Simulation summary

When C (carbon) (R-3m, #166) (+0.5% uniaxial strain along [0001]) is calculated with GFN1-xTB (tight binding), the strain energy is 0.021 meV per atom and the uniaxial stress σ (positive in tension) is 0.134 GPa.
When GaTi3 (I4/mmm, #139) (+3% biaxial strain in the (001) plane, other dimensions held) is calculated with PET-OMat-S (machine-learned potential), the strain energy is 22.28 meV per atom and the direction-averaged in-plane stress σip (positive for tension) is 6.844 GPa.